Computed values

r2SCAN+rVV10 predicts that the reaction Ru(EtCp)2 → C14H17Ru* + H* (by C-H scission; Ru(EtCp)2 = bis(ethylcyclopentadienyl)ruthenium) at a full inhibitor layer of 3-hexyne (bound by hexyne → C6H9* + ½ H2; 3.2 per nm²) on Ru(0001) (clean surface) (in-plane cell area 1.57 nm²) (remark: an unconfirmed saddle) has a reacting C···H separation at the transition state of 1.52 angstrom, a reacting H···Ru separation at the transition state of 2.63 angstrom and a reacting C···Ru separation at the transition state of 2.28 angstrom.
r2SCAN+rVV10 gives the reaction Mo(cht)(CO)3 → C10H7MoO3* + H* (by C-H scission; Mo(cht)(CO)3 = tricarbonyl(cycloheptatriene)molybdenum) at a full inhibitor layer of bis(dimethylamino)dimethylsilane (bound by SiMe2(NMe2)2 → SiC4H12N* + C2H6N*; 1.3 per nm²) on W(110) (clean surface) (in-plane cell area 1.48 nm²) (remark: the inhibitors move aside, over an unknown barrier) a reacting C···H separation at the transition state of 1.46 angstrom, a reacting H···W separation at the transition state of 2.29 angstrom and a reacting C···W separation at the transition state of 2.24 angstrom.